{"compound": "Na2ZnB6O11", "space_group": "C2/c", "method": "DFT-r2SCAN", "m*_DOS (electrons) [m_0]": 0.62, "effective DOS Nc (T = 300 K) [per cm³]": 1.2e+19, "energy difference between the first and second conduction bands [eV]": 0.88, "mh [m_0]": 9.9, "hole density-of-states effective mass [m_0]": 18, "VB effective density of states at room temperature [per cm³]": 1.9e+21}
{"compound": "NaSrAs", "space_group": "P-62m, No. 189", "method": "r²SCAN+rVV10", "m*_DOS (electrons) [m_0]": 0.17, "effective DOS Nc (T = 300 K) [per cm³]": 1.7e+18, "energy difference between the first and second conduction bands [eV]": 0.27, "mh [m_0]": 0.50, "hole density-of-states effective mass [m_0]": 0.72, "VB effective density of states at room temperature [per cm³]": 1.5e+19}
{"compound": "GdHI2", "space_group": "P63/mmc, No. 194", "method": "r²SCAN+rVV10", "m*_DOS (electrons) [m_0]": 33, "effective DOS Nc (T = 300 K) [per cm³]": 4.8e+21, "CB1–CB2 separation within the CBM spin channel [eV]": 0.00, "mh [m_0]": 1.2, "hole density-of-states effective mass [m_0]": 2.0, "VB effective density of states at room temperature [per cm³]": 7.1e+19}
{"compound": "K6CaI8", "space_group": "Fm-3m, No. 225", "method": "r²SCAN+rVV10", "m*_DOS (electrons) [m_0]": 0.35, "effective DOS Nc (T = 300 K) [per cm³]": 5.1e+18, "energy difference between the first and second conduction bands [eV]": 0.28, "mh [m_0]": 3.3, "hole density-of-states effective mass [m_0]": 6.0, "VB effective density of states at room temperature [per cm³]": 3.7e+20}
{"compound": "RaLaEuZnO5", "space_group": "Fmmm, No. 69", "method": "DFT-r2SCAN", "m*_DOS (electrons) [m_0]": 7.4, "effective DOS Nc (T = 300 K) [per cm³]": 5e+20, "CB1–CB2 separation within the CBM spin channel [eV]": 0.01, "separation between the spin-up and spin-down conduction band minima [eV]": 3.58, "mh [m_0]": 1.4, "hole density-of-states effective mass [m_0]": 1.0}
{"compound": "Fr2CuF6", "space_group": "I4/mmm, No. 139", "method": "DFT-r2SCAN", "m*_DOS (electrons) [m_0]": 5.2, "effective DOS Nc (T = 300 K) [per cm³]": 2.9e+20, "separation between the spin-up and spin-down conduction band minima [eV]": 0.53, "mh [m_0]": 42, "hole density-of-states effective mass [m_0]": 16, "VB effective density of states at room temperature [per cm³]": 1.6e+21}
{"compound": "LiZr2N3", "space_group": "Immm, No. 71", "method": "DFT-r2SCAN", "m*_DOS (electrons) [m_0]": 0.47, "effective DOS Nc (T = 300 K) [per cm³]": 8.1e+18, "energy difference between the first and second conduction bands [eV]": 1.70, "mh [m_0]": 0.46, "hole density-of-states effective mass [m_0]": 1.1, "VB effective density of states at room temperature [per cm³]": 3.1e+19}
{"compound": "C12H12N2O5S", "space_group": "P-1, No. 2", "method": "r²SCAN+rVV10", "m*_DOS (electrons) [m_0]": 6.3, "effective DOS Nc (T = 300 K) [per cm³]": 4e+20, "energy difference between the first and second conduction bands [eV]": 0.04, "mh [m_0]": 6.5, "hole density-of-states effective mass [m_0]": 5.4, "VB effective density of states at room temperature [per cm³]": 3.1e+20}
{"compound": "LaNdAl2O6", "space_group": "Imm2, No. 44", "method": "DFT-r2SCAN", "m*_DOS (electrons) [m_0]": 0.61, "effective DOS Nc (T = 300 K) [per cm³]": 1.2e+19, "energy difference between the first and second conduction bands [eV]": 0.55, "mh [m_0]": 1.8, "hole density-of-states effective mass [m_0]": 4.1, "VB effective density of states at room temperature [per cm³]": 2.1e+20}
{"compound": "Rb2LiPSe4", "space_group": "Fddd, No. 70", "method": "r²SCAN+rVV10", "m*_DOS (electrons) [m_0]": 3.7, "effective DOS Nc (T = 300 K) [per cm³]": 1.8e+20, "energy difference between the first and second conduction bands [eV]": 0.07, "mh [m_0]": 1.4, "hole density-of-states effective mass [m_0]": 2.4, "VB effective density of states at room temperature [per cm³]": 9.2e+19}
{"compound": "TbTmS4", "space_group": "Cm, No. 8", "method": "DFT-r2SCAN", "m*_DOS (electrons) [m_0]": 0.56, "effective DOS Nc (T = 300 K) [per cm³]": 1.1e+19, "energy difference between the first and second conduction bands [eV]": 1.23, "mh [m_0]": 1.2, "hole density-of-states effective mass [m_0]": 2.9, "VB effective density of states at room temperature [per cm³]": 1.2e+20}
{"compound": "Ba4Bi2O9", "space_group": "P-1, No. 2", "method": "DFT-r2SCAN", "m*_DOS (electrons) [m_0]": 0.86, "effective DOS Nc (T = 300 K) [per cm³]": 2e+19, "energy difference between the first and second conduction bands [eV]": 1.20, "mh [m_0]": 11, "hole density-of-states effective mass [m_0]": 10, "VB effective density of states at room temperature [per cm³]": 7.9e+20}
{"compound": "AgFeCl5", "space_group": "C2/c, No. 15", "method": "r²SCAN+U+rVV10", "m*_DOS (electrons) [m_0]": 1.9, "effective DOS Nc (T = 300 K) [per cm³]": 6.6e+19, "CB1–CB2 separation within the CBM spin channel [eV]": 0.18, "mh [m_0]": 0.77, "hole density-of-states effective mass [m_0]": 2.2, "VB effective density of states at room temperature [per cm³]": 8.4e+19}
{"compound": "BaUCl6", "space_group": "R-3, No. 148", "method": "r²SCAN+U", "m*_DOS (electrons) [m_0]": 17, "effective DOS Nc (T = 300 K) [per cm³]": 1.7e+21, "CB1–CB2 separation within the CBM spin channel [eV]": 0.00, "separation between the spin-up and spin-down conduction band minima [eV]": 0.91, "mh [m_0]": 30, "hole density-of-states effective mass [m_0]": 12}
{"compound": "hydrochlorothiazide form I (C7H8ClN3O4S2)", "method": "r²SCAN+rVV10", "m*_DOS (electrons) [m_0]": 12, "effective DOS Nc (T = 300 K) [per cm³]": 9.9e+20, "energy difference between the first and second conduction bands [eV]": 0.00, "mh [m_0]": 15, "hole density-of-states effective mass [m_0]": 18, "VB effective density of states at room temperature [per cm³]": 2e+21}
{"compound": "ErScO2Se", "space_group": "P21/m, No. 11", "method": "DFT-r2SCAN", "m*_DOS (electrons) [m_0]": 1.3, "effective DOS Nc (T = 300 K) [per cm³]": 3.9e+19, "energy difference between the first and second conduction bands [eV]": 0.00, "mh [m_0]": 0.75, "hole density-of-states effective mass [m_0]": 1.9, "VB effective density of states at room temperature [per cm³]": 6.7e+19}
{"compound": "NaCaRuCl6", "space_group": "P-31c, No. 163", "method": "r²SCAN+rVV10", "m*_DOS (electrons) [m_0]": 12, "effective DOS Nc (T = 300 K) [per cm³]": 1.1e+21, "CB1–CB2 separation within the CBM spin channel [eV]": 0.00, "mh [m_0]": 14, "hole density-of-states effective mass [m_0]": 12, "VB effective density of states at room temperature [per cm³]": 1e+21}
{"compound": "ZnSe3O9", "space_group": "Cc, No. 9", "method": "DFT-r2SCAN", "m*_DOS (electrons) [m_0]": 2.1, "effective DOS Nc (T = 300 K) [per cm³]": 7.6e+19, "energy difference between the first and second conduction bands [eV]": 0.08, "mh [m_0]": 11, "hole density-of-states effective mass [m_0]": 15, "VB effective density of states at room temperature [per cm³]": 1.5e+21}
{"compound": "K2Sn2S3", "space_group": "I213, No. 199", "method": "r²SCAN+rVV10", "m*_DOS (electrons) [m_0]": 2.0, "effective DOS Nc (T = 300 K) [per cm³]": 7.3e+19, "energy difference between the first and second conduction bands [eV]": 0.00, "mh [m_0]": 0.47, "hole density-of-states effective mass [m_0]": 0.42, "VB effective density of states at room temperature [per cm³]": 6.9e+18}
{"compound": "HgBeS2", "space_group": "Cm, No. 8", "method": "DFT-r2SCAN", "m*_DOS (electrons) [m_0]": 0.23, "effective DOS Nc (T = 300 K) [per cm³]": 2.9e+18, "energy difference between the first and second conduction bands [eV]": 0.72, "mh [m_0]": 0.61, "hole density-of-states effective mass [m_0]": 1.2, "VB effective density of states at room temperature [per cm³]": 3.3e+19}
{"compound": "Cd2SiS4", "space_group": "I-42m, No. 121", "method": "r²SCAN+rVV10", "m*_DOS (electrons) [m_0]": 0.27, "effective DOS Nc (T = 300 K) [per cm³]": 3.4e+18, "energy difference between the first and second conduction bands [eV]": 1.47, "mh [m_0]": 0.91, "hole density-of-states effective mass [m_0]": 1.4, "VB effective density of states at room temperature [per cm³]": 4.1e+19}
{"compound": "FrTl3Cl4", "space_group": "Cmmm, No. 65", "method": "r²SCAN+rVV10", "m*_DOS (electrons) [m_0]": 0.85, "effective DOS Nc (T = 300 K) [per cm³]": 2e+19, "energy difference between the first and second conduction bands [eV]": 0.43, "mh [m_0]": 1.4, "hole density-of-states effective mass [m_0]": 2.0, "VB effective density of states at room temperature [per cm³]": 7e+19}
{"compound": "Ra2HfS4", "space_group": "I4/mmm, No. 139", "method": "r²SCAN+rVV10", "m*_DOS (electrons) [m_0]": 0.95, "effective DOS Nc (T = 300 K) [per cm³]": 2.3e+19, "energy difference between the first and second conduction bands [eV]": 0.94, "mh [m_0]": 1.4, "hole density-of-states effective mass [m_0]": 5.5, "VB effective density of states at room temperature [per cm³]": 3.2e+20}
{"compound": "beta-GaS", "space_group": "P63/mmc", "method": "r²SCAN+rVV10", "m*_DOS (electrons) [m_0]": 2.4, "effective DOS Nc (T = 300 K) [per cm³]": 9.2e+19, "energy difference between the first and second conduction bands [eV]": 0.00, "mh [m_0]": 0.53, "hole density-of-states effective mass [m_0]": 1.1, "VB effective density of states at room temperature [per cm³]": 3.1e+19}
{"compound": "Ce3ONSe2", "space_group": "C2/m, No. 12", "method": "DFT-r2SCAN", "m*_DOS (electrons) [m_0]": 1.9, "effective DOS Nc (T = 300 K) [per cm³]": 6.7e+19, "CB1–CB2 separation within the CBM spin channel [eV]": 0.18, "separation between the spin-up and spin-down conduction band minima [eV]": 0.10, "mh [m_0]": 37, "hole density-of-states effective mass [m_0]": 15}
{"compound": "MgNiMnO(PO4)2", "space_group": "Pnma, No. 62", "method": "r²SCAN+U", "m*_DOS (electrons) [m_0]": 1.1, "effective DOS Nc (T = 300 K) [per cm³]": 2.9e+19, "CB1–CB2 separation within the CBM spin channel [eV]": 0.00, "separation between the spin-up and spin-down conduction band minima [eV]": 1.53, "mh [m_0]": 12, "hole density-of-states effective mass [m_0]": 6.4}
{"compound": "Na2Mn(AsO4)(CO3)", "space_group": "P21/m", "method": "r²SCAN+U", "m*_DOS (electrons) [m_0]": 3.0, "effective DOS Nc (T = 300 K) [per cm³]": 1.3e+20, "CB1–CB2 separation within the CBM spin channel [eV]": 0.28, "separation between the spin-up and spin-down conduction band minima [eV]": 2.31, "mh [m_0]": 4.9, "hole density-of-states effective mass [m_0]": 6.9}
{"compound": "Cs2AuIF8", "space_group": "Immm, No. 71", "method": "DFT-r2SCAN", "m*_DOS (electrons) [m_0]": 35, "effective DOS Nc (T = 300 K) [per cm³]": 5.3e+21, "energy difference between the first and second conduction bands [eV]": 1.86, "mh [m_0]": 12, "hole density-of-states effective mass [m_0]": 12, "VB effective density of states at room temperature [per cm³]": 9.9e+20}
{"compound": "C6H4F8N2P4", "space_group": "P-1, No. 2", "method": "r²SCAN+rVV10", "m*_DOS (electrons) [m_0]": 3.1, "effective DOS Nc (T = 300 K) [per cm³]": 1.4e+20, "energy difference between the first and second conduction bands [eV]": 0.13, "mh [m_0]": 6.5, "hole density-of-states effective mass [m_0]": 8.0, "VB effective density of states at room temperature [per cm³]": 5.7e+20}
{"compound": "Mg3O(OH)4", "space_group": "P-3m1, No. 164", "method": "r²SCAN+rVV10", "m*_DOS (electrons) [m_0]": 0.46, "effective DOS Nc (T = 300 K) [per cm³]": 7.8e+18, "energy difference between the first and second conduction bands [eV]": 0.98, "mh [m_0]": 3.1, "hole density-of-states effective mass [m_0]": 6.0, "VB effective density of states at room temperature [per cm³]": 3.6e+20}
{"compound": "K2SrNpF8", "space_group": "Pmmm, No. 47", "method": "DFT-r2SCAN", "m*_DOS (electrons) [m_0]": 18, "effective DOS Nc (T = 300 K) [per cm³]": 2e+21, "CB1–CB2 separation within the CBM spin channel [eV]": 0.00, "separation between the spin-up and spin-down conduction band minima [eV]": 0.84, "mh [m_0]": 29, "hole density-of-states effective mass [m_0]": 12}
{"compound": "LaAgSe2", "space_group": "P21/c, No. 14", "method": "r²SCAN+rVV10", "m*_DOS (electrons) [m_0]": 0.39, "effective DOS Nc (T = 300 K) [per cm³]": 6.2e+18, "energy difference between the first and second conduction bands [eV]": 0.84, "mh [m_0]": 0.45, "hole density-of-states effective mass [m_0]": 0.62, "VB effective density of states at room temperature [per cm³]": 1.2e+19}